{"compound": "single O2 molecule in an interstitial position in low-density (5.24 g/cm³) amorphous InGaZnO4", "system": "charge -1, as a superoxide ion, with O bonded to Zn at 2.00 Å, and O bonded to In at 2.32 Å", "method": "r²SCAN", "remark": "a learned potential made the glass", "bond distance R_O–O [angstrom]": 1.325, "highest harmonic vibrational frequency of the defect atoms (host fixed) [cm-1]": 1187, "mean q_Bader of that O [e]": -0.38}
{"compound": "interstitial O2 in amorphous In-Zn-O (In:Zn = 1:2)", "system": "charge state 0, triplet O2, neither O atom bonded to a metal", "method": "r²SCAN", "remark": "a learned potential made the glass", "bond distance R_O–O [angstrom]": 1.212, "highest harmonic vibrational frequency of the defect atoms (host fixed) [cm-1]": 1508, "mean q_Bader of that O [e]": -0.08}
{"compound": "self-trapped-hole peroxide center with net charge +2 in amorphous Ga-Zn mixed oxide ([Ga]:[Zn] = 1:1)", "system": "charge +2, as a peroxide ion, with O bonded to Zn at 2.00 Å, Zn at 2.10 Å, Zn at 2.30 Å, and O bonded to Zn at 2.02 Å, Zn at 2.04 Å, Zn at 2.07 Å", "method": "r²SCAN", "remark": "a learned potential made the glass; the holes would rather be in the valence band", "bond distance R_O–O [angstrom]": 1.508, "highest harmonic vibrational frequency of the defect atoms (host fixed) [cm-1]": 833, "mean q_Bader of that O [e]": -0.71}
{"compound": "an interstitial O2 molecule in amorphous In-Ga-Zn oxide (In:Ga:Zn = 2:1:1)", "system": "charge -2, as a peroxide ion, with O bonded to In at 2.16 Å, In at 2.25 Å, and O bonded to Ga at 2.06 Å, In at 2.10 Å", "method": "r²SCAN", "remark": "a learned potential made the glass", "bond distance R_O–O [angstrom]": 1.461, "highest harmonic vibrational frequency of the defect atoms (host fixed) [cm-1]": 904, "mean q_Bader of that O [e]": -0.69}
{"compound": "interstitial O2 in amorphous Ga-Zn-O (Ga:Zn = 1:5)", "system": "charge -2, as a peroxide ion, with O bonded to Ga at 2.01 Å, Zn at 2.03 Å, Zn at 2.18 Å, and O bonded to Zn at 2.06 Å, Zn at 2.10 Å, Zn at 2.45 Å", "method": "r²SCAN", "remark": "a learned potential made the glass", "bond distance R_O–O [angstrom]": 1.505, "highest harmonic vibrational frequency of the defect atoms (host fixed) [cm-1]": 834, "mean q_Bader of that O [e]": -0.72}
{"compound": "self-trapped holes (a peroxide at charge +2) in amorphous In-Ga-Zn oxide (In:Ga:Zn = 2:3:1)", "system": "charge +2, as a peroxide ion, with O bonded to Ga at 1.88 Å, In at 2.28 Å, and O bonded to Zn at 2.01 Å, In at 2.19 Å, In at 2.53 Å", "method": "r²SCAN", "remark": "a learned potential made the glass", "bond distance R_O–O [angstrom]": 1.525, "highest harmonic vibrational frequency of the defect atoms (host fixed) [cm-1]": 784, "mean q_Bader of that O [e]": -0.72}
{"compound": "self-trapped holes (a peroxide at charge +2) in amorphous In-Ga-Zn oxide (In:Ga:Zn = 1:2:1)", "system": "charge +2, as a peroxide ion, with O bonded to Ga at 1.91 Å, Zn at 2.07 Å, and O bonded to Zn at 2.01 Å, In at 2.20 Å", "method": "r²SCAN", "remark": "a learned potential made the glass; the holes would rather be in the valence band", "bond distance R_O–O [angstrom]": 1.480, "highest harmonic vibrational frequency of the defect atoms (host fixed) [cm-1]": 876, "mean q_Bader of that O [e]": -0.70}
{"compound": "O2_i molecule in a-In-Ga-Zn-O at an In:Ga:Zn atomic ratio of 10:1:1", "system": "charge state 0, triplet O2, neither O atom bonded to a metal", "method": "r²SCAN", "remark": "a learned potential made the glass", "bond distance R_O–O [angstrom]": 1.216, "highest harmonic vibrational frequency of the defect atoms (host fixed) [cm-1]": 1494, "mean q_Bader of that O [e]": -0.08}
{"compound": "O2_i molecule in a-In-Ga-Zn-O at an In:Ga:Zn atomic ratio of 3:1:2", "system": "charge -2, as a peroxide ion, with O bonded to Ga at 2.03 Å, In at 2.26 Å, In at 2.42 Å, and O bonded to Zn at 1.97 Å, Ga at 2.04 Å", "method": "r²SCAN", "remark": "a learned potential made the glass", "bond distance R_O–O [angstrom]": 1.486, "highest harmonic vibrational frequency of the defect atoms (host fixed) [cm-1]": 864, "mean q_Bader of that O [e]": -0.72}
{"compound": "an interstitial O2 molecule in amorphous In-Ga oxide (In:Ga = 3:1)", "system": "charge 0, as a triplet O2 molecule, with O bonded to no metal, and O bonded to In at 2.49 Å", "method": "r²SCAN", "remark": "a learned potential made the glass", "bond distance R_O–O [angstrom]": 1.213, "highest harmonic vibrational frequency of the defect atoms (host fixed) [cm-1]": 1499, "mean q_Bader of that O [e]": -0.08}
{"compound": "interstitial O2 in amorphous Ga-Zn-O (Ga:Zn = 5:1)", "system": "charge -1, as a superoxide ion, with O bonded to Ga at 2.17 Å, Zn at 2.29 Å, and O bonded to Ga at 2.07 Å", "method": "r²SCAN", "remark": "a learned potential made the glass", "bond distance R_O–O [angstrom]": 1.330, "highest harmonic vibrational frequency of the defect atoms (host fixed) [cm-1]": 1161, "mean q_Bader of that O [e]": -0.42}
{"compound": "single O2 molecule in an interstitial position in amorphous In2O3", "system": "charge state 0, triplet O2, neither O atom bonded to a metal", "method": "r²SCAN", "remark": "a learned potential made the glass", "bond distance R_O–O [angstrom]": 1.222, "highest harmonic vibrational frequency of the defect atoms (host fixed) [cm-1]": 1428, "mean q_Bader of that O [e]": -0.11}
{"compound": "defect of charge +2 consisting of holes self-trapped as a peroxide in an amorphous oxide of indium, gallium and zinc in the atomic ratio 1:1:2", "system": "charge +2, as a peroxide ion, with O bonded to Ga at 1.95 Å, Zn at 2.15 Å, and O bonded to Ga at 1.98 Å, Zn at 2.16 Å", "method": "r²SCAN", "remark": "a learned potential made the glass; the holes would rather be in the valence band", "bond distance R_O–O [angstrom]": 1.499, "highest harmonic vibrational frequency of the defect atoms (host fixed) [cm-1]": 842, "mean q_Bader of that O [e]": -0.73}
{"compound": "O2_i molecule in a-In-Ga-Zn-O at an In:Ga:Zn atomic ratio of 3:2:1", "system": "charge -1, as a superoxide ion, with O bonded to In at 2.20 Å, Zn at 2.31 Å, and O bonded to In at 2.41 Å", "method": "r²SCAN", "remark": "a learned potential made the glass", "bond distance R_O–O [angstrom]": 1.331, "highest harmonic vibrational frequency of the defect atoms (host fixed) [cm-1]": 1142, "mean q_Bader of that O [e]": -0.38}
{"compound": "interstitial O2 in amorphous Ga-Zn-O (Ga:Zn = 2:1)", "system": "charge 0, as a triplet O2 molecule, with O bonded to no metal, and O bonded to Zn at 2.49 Å", "method": "r²SCAN", "remark": "a learned potential made the glass", "bond distance R_O–O [angstrom]": 1.214, "highest harmonic vibrational frequency of the defect atoms (host fixed) [cm-1]": 1525, "mean q_Bader of that O [e]": -0.06}
{"compound": "an interstitial O2 molecule in amorphous In-Ga oxide (In:Ga = 1:1)", "system": "charge 0, as a triplet O2 molecule, with O bonded to no metal, and O bonded to no metal", "method": "r²SCAN", "remark": "a learned potential made the glass", "bond distance R_O–O [angstrom]": 1.212, "highest harmonic vibrational frequency of the defect atoms (host fixed) [cm-1]": 1533, "mean q_Bader of that O [e]": -0.06}
{"compound": "interstitial O in a non-crystalline In-Ga-Zn mixed oxide (In:Ga:Zn = 2:1:2 by moles of metal)", "system": "charge 0, as a peroxide ion, with O bonded to Zn at 2.00 Å, In at 2.14 Å, and O bonded to Zn at 1.93 Å, In at 2.27 Å", "method": "r²SCAN", "remark": "a learned potential made the glass", "bond distance R_O–O [angstrom]": 1.479, "highest harmonic vibrational frequency of the defect atoms (host fixed) [cm-1]": 886, "mean q_Bader of that O [e]": -0.70}
{"compound": "self-trapped holes (a peroxide at charge +2) in amorphous In-Ga-Zn oxide (In:Ga:Zn = 5:1:6)", "system": "charge +2, as a peroxide ion, with O bonded to Zn at 1.98 Å, In at 2.23 Å, and O bonded to Ga at 1.92 Å, In at 2.23 Å", "method": "r²SCAN", "remark": "a learned potential made the glass; the holes would rather be in the valence band", "bond distance R_O–O [angstrom]": 1.490, "highest harmonic vibrational frequency of the defect atoms (host fixed) [cm-1]": 844, "mean q_Bader of that O [e]": -0.70}
{"compound": "interstitial O in amorphous In-Ga-Zn oxide (In:Ga:Zn = 2:1:3)", "system": "charge 0, as a peroxide ion, with O bonded to Zn at 2.14 Å, In at 2.27 Å, In at 2.34 Å, and O bonded to Zn at 2.06 Å, Zn at 2.07 Å, Ga at 2.23 Å", "method": "r²SCAN", "remark": "a learned potential made the glass", "bond distance R_O–O [angstrom]": 1.481, "highest harmonic vibrational frequency of the defect atoms (host fixed) [cm-1]": 860, "mean q_Bader of that O [e]": -0.72}
{"compound": "an interstitial O2 molecule in amorphous In-Ga-Zn oxide (In:Ga:Zn = 4:1:1)", "system": "charge -1, as a superoxide ion, with O bonded to In at 2.24 Å, In at 2.53 Å, and O bonded to Zn at 2.15 Å, In at 2.41 Å", "method": "r²SCAN", "remark": "a learned potential made the glass", "bond distance R_O–O [angstrom]": 1.320, "highest harmonic vibrational frequency of the defect atoms (host fixed) [cm-1]": 1179, "mean q_Bader of that O [e]": -0.42}
{"compound": "O interstitial in an amorphous In-Ga mixed oxide (In:Ga = 1:2 by moles of metal)", "system": "charge 0, as a peroxide ion, with O bonded to Ga at 2.00 Å, In at 2.27 Å, and O bonded to Ga at 1.91 Å, Ga at 2.02 Å", "method": "r²SCAN", "remark": "a learned potential made the glass", "bond distance R_O–O [angstrom]": 1.458, "highest harmonic vibrational frequency of the defect atoms (host fixed) [cm-1]": 939, "mean q_Bader of that O [e]": -0.72}
{"compound": "interstitial O2 in amorphous In-Zn-O (In:Zn = 1:1)", "system": "charge -1, as a superoxide ion, with O bonded to In at 2.29 Å, and O bonded to Zn at 2.22 Å, In at 2.42 Å, Zn at 2.46 Å", "method": "r²SCAN", "remark": "a learned potential made the glass", "bond distance R_O–O [angstrom]": 1.324, "highest harmonic vibrational frequency of the defect atoms (host fixed) [cm-1]": 1158, "mean q_Bader of that O [e]": -0.43}
{"compound": "defect of charge +2 consisting of holes self-trapped as a peroxide in an amorphous oxide of indium, gallium and zinc in the atomic ratio 3:1:1", "system": "charge +2, as a peroxide ion, with O bonded to Zn at 1.95 Å, In at 2.22 Å, and O bonded to Ga at 1.90 Å, In at 2.40 Å", "method": "r²SCAN", "remark": "a learned potential made the glass; the holes would rather be in the valence band", "bond distance R_O–O [angstrom]": 1.476, "highest harmonic vibrational frequency of the defect atoms (host fixed) [cm-1]": 904, "mean q_Bader of that O [e]": -0.70}
{"compound": "interstitial O in a non-crystalline In-Ga-Zn mixed oxide (In:Ga:Zn = 1:3:6 by moles of metal)", "system": "charge 0, as a peroxide ion, with O bonded to Ga at 1.92 Å, Zn at 2.02 Å, and O bonded to Zn at 2.05 Å, Zn at 2.06 Å, In at 2.65 Å", "method": "r²SCAN", "remark": "a learned potential made the glass", "bond distance R_O–O [angstrom]": 1.497, "highest harmonic vibrational frequency of the defect atoms (host fixed) [cm-1]": 838, "mean q_Bader of that O [e]": -0.71}
{"compound": "interstitial O2 in amorphous In-Zn-O (In:Zn = 1:5)", "system": "charge -1, as a superoxide ion, with O bonded to Zn at 2.05 Å, Zn at 2.38 Å, and O bonded to Zn at 2.10 Å, Zn at 2.18 Å", "method": "r²SCAN", "remark": "a learned potential made the glass", "bond distance R_O–O [angstrom]": 1.324, "highest harmonic vibrational frequency of the defect atoms (host fixed) [cm-1]": 1168, "mean q_Bader of that O [e]": -0.41}